Simulation summary

1. orthorhombic Ti3Si (space group Cmcm): PET-OMat-S (machine-learned potential) formation energy per atom -0.48 eV/atom
2. Sr2CaCoS6 (space group P21/c), no spin: DFT (PBEsol) (remark: doubtful) energy difference ΔE relative to the calculation started from ferromagnetic (FM) order 4.57 meV per Co atom
3. InSbSnTe4, two-dimensional structure: DFT (PBEsol) average distance from each atom to its closest neighbor 3.003 Å, thickness d from the bottommost to the topmost atom 10.75 Å, lattice parameter a 4.293 Å, average nearest-neighbor distance at the 6-coordinate Sn site 3.104 Å
4. tetragonal Ir8W (space group I4/mmm): DFT (PBEsol) formation energy per atom -0.16 eV/atom